Crystal & Space group & Case & Method & Remark & Result \\
\hline
Pb4SSe2Te & C2/m & - & PBEsol & - & θD from elastic constants 201.2 K \\
RuOsTe4(110) slab & P2/m & film thickness 12.8 Å & r²SCAN+SOC & doubtful: it includes the strain energy of another functional's geometry & surface energy γ 0.83 J/m2 \\
ZrSnO4 & I4_1md & - & PBEsol & - & calculated electronic band gap 2.23 eV \\
In3Ga3As4Sb2 & Pm & Se substituting for As (site 4 of 4), 1 in 8 & optB88-vdW & doubtful: it includes the strain energy of another functional's geometry & substitutional energy -0.22 eV \\
LaYAsSb(11-20) slab & R3m & film thickness 4.3 Å & HSE12s & - & electron affinity χ 3.15 eV \\
Rb2NbCl6 & Fm-3m & I atom occupying a Cl lattice site, 1 out of 24 & PBEsol & - & substitutional energy 1.02 eV \\
V3Te2 & I4/mmm & Se substituting for Te, 1 in 10 & MACE-MPA-0 (machine-learned potential) & doubtful: it includes the strain energy of another functional's geometry & substitutional energy -0.66 eV \\
Ca3BSbO3 & P63/mmc & Ge substituting for B, 1 in 6 & HSE06 & - & substitutional energy 4.37 eV \\
Mg4YPt2 & P42/mnm & - & r2SCAN & - & V/N 20.0 Å³ per atom \\
YCuO3 & Pnma & neutral O interstitial, 40-atom cell & HSE06 & - & calculated largest energy gap near the Fermi level 0.996 eV; calculated energy separation between the highest filled and lowest empty states 0.996 eV; net spin magnetic moment per cell 2 μB; maximum site-projected spin moment 0.686 μB \\
CoSn4(100) slab & P4/nbm & film thickness 6.2 Å & r²SCAN+rVV10 & - & magnetic moment per atom 0.18 μ_B/atom \\
BeAg2SnTe4(100) slab & I-42m & film thickness 9.1 Å & SOGGA & - & calculated direct gap Eg,dir 0.476 eV \\
CsAlTe2 & C2/c & - & BLYP & doubtful: it includes the strain energy of another functional's geometry & heat of formation -1.06 eV/atom \\
Ir2BiO6(11-20) slab & P-31m & film thickness 10.6 Å & r2SCAN & not the ground state & surface energy γ 1.36 J/m2 \\
CrGa2S4 & P-3m1 & sheet, 1 layer & OFR2 & - & calculated electronic band gap 0.00 eV \\
LuTlPo2 & R-3m & (11-20) surface, 8.8 Å film & r2SCAN & - & surface energy γ 0.41 J/m2 \\
Ca2Rh3Ni & R-3m & neutral interstitial C atom, 24-atom supercell & HSE12 & - & density of states N(E) averaged over approximately EF ± 0.4 eV 0.358 states/eV per atom \\
MgCdS2(100) slab & P-4m2 & film thickness 10.2 Å & r2SCAN & - & calculated direct gap Eg,dir 2.625 eV \\
SrCaMnSe3 & Cmcm & - & HSE06 & not the ground state & calculated largest energy gap near the Fermi level 2.195 eV; calculated energy separation between the highest filled and lowest empty states 2.195 eV; maximum site-projected spin moment 4.411 μB \\
Pb3ZnSTe3 & Amm2 & (010) surface, 11.8 Å film & HSE06 & - & ionization potential 5.18 eV \\
Sn3S4Se2 & C2/m & two-dimensional (2D) nanosheet, 1-layer & LDA & - & energy of cleavage 0.21 J/m2 \\
La2Pt3Zn4In & P-4m2 & neutral In-on-Zn antisite (site 2 of 3), 30-atom supercell & PBEsol & - & density of states N(E) averaged over approximately EF ± 0.4 eV 0.555 states/eV per atom \\
Ta3MoS7Se & R3m & neutral N interstitial, 36-atom cell & LDA & - & density of states N(E) averaged over approximately EF ± 0.4 eV 0.384 states/eV per atom \\
Y4Al2O(100) slab & I4/mmm & film thickness 11.4 Å & HSE06 & - & density of states N(E) averaged over approximately EF ± 0.2 eV 0.602 states/eV per atom \\